Simulation summary

compound, system, method, defect formation energy with EF halfway between the VBM and CBM [eV]
sulvanite-type Cu3NbTe4, "tellurium vacancy, at the chemical potential limit most favorable to the defect", r2SCAN+rVV10 with HSE06 band edges, 3.34